DFT results

Y2Pd4Sn in R-3m / TM / density of states N(E) averaged over approximately EF ± 0.2 eV 0.465 states/eV per atom
RuNi2Cu in P-6m2, (11-20) surface plane, 7.7-Å-thick slab / r2SCAN meta-GGA / density of states N(E) averaged over approximately EF ± 0.2 eV 1.356 states/eV per atom
MgCrO3 in R-3, (0001) surface plane, 9.1-Å-thick slab / DFT (PBEsol) / density of states N(E) averaged over approximately EF ± 0.2 eV 0.484 states/eV per atom / spin polarization near the Fermi level 100 % / highest spin magnetic moment among all atomic sites 2.001 μ_B
Ag2H2F5 in Immm, (010) surface, 4.8 Å film / r2SCAN+SOC / density of states N(E) averaged over approximately EF ± 0.2 eV 0.528 states/eV per atom